r2SCAN run on ordered Ba0.5Sr0.5Sn [Amm2, #38] (remark: metallic, and in good metals electrons carry most of the heat) finished: bulk-to-shear modulus ratio = 1.61, compressional wave velocity = 3.42 km s⁻¹, transverse sound velocity = 1.99 km s⁻¹, average speed of sound = 2.21 km s⁻¹, T_D = 197 K, minimum lattice thermal conductivity κ_min = 0.37 W/(m·K)
r2SCAN+rVV10 run on Ni2SbSe3 [R-3m, #166] finished: DOS at the Fermi level (SOC included) = 0.45 per eV per atom
r2SCAN run on MgTi2Co2 [P4/mbm] finished: formation enthalpy = -0.14 eV atom⁻¹
r2SCAN run on Zr2HfN [Immm, #71] finished: CIELAB lightness = 78, colour parameter a* = 1, b* = 4, chroma (C*_ab) = 4
r2SCAN run on NiMg14CaO16 [Pmmm, #47] finished: ⟨μ_spin(Ni)⟩ including induced moments = 1.93 μB
r2SCAN run on Ti2CoNiPt2Zn2 [P-4m2] finished: ρ × λ (worst axis) = 14.5 ×10⁻¹⁶ Ω m²
r2SCAN run on VCoRuZn [F-43m] finished: vanadium 3d occupation number per atom = 3.9, occupied V 3d band center relative to the Fermi level = -2.45 eV, cobalt 3d occupation number per atom = 7.9, occupied Co 3d band center relative to the Fermi level = -1.97 eV, ruthenium 4d occupation number per atom = 7.6, occupied Ru 4d band center relative to the Fermi level = -2.77 eV
r2SCAN run on Cu4Ni2Zr3 [P-62m, #189] finished: elastic constant C11 = 214 GPa, elastic constant C12 = 112 GPa, elastic constant C13 = 128 GPa, elastic constant C33 = 183 GPa, elastic constant C44 = 60.0 GPa
r2SCAN+rVV10 run on Sr3As2F [C2/c, #15] finished: formation enthalpy = -2.01 eV atom⁻¹
r2SCAN+rVV10 run on TlRb2Sb2 [C2/m, #12] finished: CIELAB lightness = 62, colour parameter a* = 0.00, b* = -4, chroma (C*_ab) = 4
r2SCAN run on CrLiCsO4 [P21/c, #14] finished: ⟨V_Bader⟩(Cs) = 36.0 Å^3, ⟨V_Bader⟩(Li) = 3.1 Å^3, ⟨V_Bader⟩(Cr) = 7.2 Å^3, ⟨V_Bader⟩(O) = 18.2 Å^3
r2SCAN run on Sc5MgN6 [C2/m, #12] finished: volume per atom = 11.3 Å³ per atom
r2SCAN run on InSe [I4/mmm] finished: calculated density = 6.43 g/cm³; vs lab value: InSe (phase not stated): density = 5.55 g/cm³
r2SCAN+rVV10 run on Ba2InPbP [P21/m] finished: occupied Pb 6s band center relative to the Fermi level = -8.34 eV, lead 6p occupation number per atom = 3.4, occupied Pb 6p band center relative to the Fermi level = -1.47 eV, phosphorus 3p occupation number per atom = 4.6, occupied P 3p band center relative to the Fermi level = -1.99 eV
r2SCAN run on BaNiSi2 [Pmmn] finished: orbital-resolved DOS at E_F for Ba 5d (eV⁻¹ per Ba atom) = 0.43, orbital-resolved DOS at E_F for Ni 3d (eV⁻¹ per Ni atom) = 0.37, orbital-resolved DOS at E_F for Si 3p (eV⁻¹ per Si atom) = 0.30
r2SCAN run on Al6ZnPd5 [P2/m, #10] finished: density of electronic states at ε_F = 0.25 per eV per atom
r2SCAN+rVV10 run on C10H24Mn2O14 [P-1, #2] finished: computed minimum direct band gap = 3.31 eV
r2SCAN run on Al3Ni4Ge [R3, #146] (remark: metallic, and in good metals electrons carry most of the heat) finished: bulk-to-shear modulus ratio = 1.94, compressional wave velocity = 6.57 km s⁻¹, transverse sound velocity = 3.63 km s⁻¹, average speed of sound = 4.05 km s⁻¹, T_D = 525 K, minimum lattice thermal conductivity κ_min = 1.5 W/(m·K)
r2SCAN+rVV10 run on CeTl2RbI8 [P-1, #2] finished: computed band gap = 0.00 eV
HSE06 run on KVO8I2 [P21/c, #14] finished: computed minimum direct band gap = 4.23 eV, computed band gap with SOC = 4.18 eV, computed E_g^dir (with SOC) = 4.22 eV
r2SCAN run on Hg3AgF7 [C2/m, #12] finished: CBM effective mass = 0.38 m₀
r2SCAN run on RhCaPN [P4/nmm, #129] finished: elastic constant C11 = 224 GPa, elastic constant C12 = 110 GPa, elastic constant C13 = 83.0 GPa, elastic constant C33 = 295 GPa, elastic constant C44 = 64.6 GPa, elastic constant C66 = 116 GPa
r2SCAN+rVV10 run on C8H18ClLiN2O4 [Fdd2] finished: size of the N NMR quadrupolar coupling C_Q = 1.69 MHz, N NQR frequency ν_NQR (highest line) = 1.28 MHz, electric field gradient V_zz at Cl = -0.83 ×10²¹ V/m², asymmetry parameter of the electric field gradient at Cl = 0.50, size of the Cl NMR quadrupolar coupling C_Q = 1.63 MHz, Cl NQR frequency ν_NQR (highest line) = 0.850 MHz
r2SCAN run on Sn2NiSc3 [Pnma, #62] finished: volume per atom = 21.2 Å³ per atom